Simulation summary

SevenNet-l3i5 (machine-learned potential) run on AuAgF4 (space group Fmmm), Pb on the Ag site, on 1 of 4 sublattice sites finished: substitution energy E_sub = -3.40 eV